YGe in contact with ZnTe (110) / r2SCAN with HSE06 band edges (remark: this method failed its lab check) / electron barrier height: 1.01 eV / hole barrier height: 0.94 eV
NbB$_2$ in contact with AlAs (001) / r2SCAN with HSE06 band edges (remark: this method failed a lab check: a barrier's change between two contacts on one III–V crystal; this method failed a lab check: a barrier's change between two nitrides or other such compounds on Si or Ge) / electron barrier height: 0.84 eV / hole barrier height: 1.15 eV
Ge(111)/PdGe(001) heterointerface with B atoms occupying Ge sites, 1.2×10¹⁴ atoms/cm² / DFT-HSE06 (remark: an idealized interface; the same calculation in r2SCAN failed its lab check) / electron SBH: 0.61 eV / barrier height for hole injection from the contact: 0.14 eV
Ti$_2$AlN (0001) on top of ZnAl$_2$O$_4$ (111) / r2SCAN+rVV10 with HSE06 band edges (remark: this method failed a lab check: a barrier's change between two metals on one substrate) / electron barrier height: 1.74 eV / hole barrier height: 4.30 eV
CrP$_2$ in contact with Ge (111) / r2SCAN with HSE06 band edges (remark: this method failed its lab check) / electron barrier height: 0.68 eV / hole barrier height: -0.02 eV
Pm-3m NdB6(111) on Pmc21 ScAlN2(100) [wurtzite (11-20)] / r2SCAN+rVV10 with HSE06 band edges (remark: this method failed a lab check: a barrier's change between two metals on one substrate; 4f levels left out) / electron barrier height: 1.59 eV / hole barrier height: 2.62 eV
Ni$_2$Si in contact with Si (110), with segregated In / r2SCAN with HSE06 band edges (remark: this method failed its lab check) / electron barrier height: 0.40 eV / hole barrier height: 0.72 eV
Au(111) on CaWO4(112) (scheelite structure) / r2SCAN+rVV10 with HSE06 band edges / electron barrier height: 2.12 eV
Mo in contact with AlSb (001) / r2SCAN with HSE06 band edges (remark: this method failed a lab check: a barrier's change between two contacts on one III–V crystal; this method failed a lab check: a barrier's change between two nitrides or other such compounds on Si or Ge) / electron barrier height: 1.04 eV / hole barrier height: 0.53 eV
a-P$_{0.8}$Y$_{0.2}$O$_{2.3}$ on top of GaN / r2SCAN with hybrid band edges (remark: a learned potential made the glass; this method failed a lab check: barrier for electrons) / CBO (P$_{0.8}$Y$_{0.2}$O$_{2.3}$ relative to GaN): 4.526 eV
TiNi$_3$ in contact with 4H-SiC (0001) / r2SCAN with HSE06 band edges (remark: this method failed its lab check) / electron barrier height: 1.69 eV / hole barrier height: 1.44 eV
NiSi in contact with SiGe (100) / r2SCAN with HSE06 band edges / electron barrier height: 0.70 eV / hole barrier height: 0.33 eV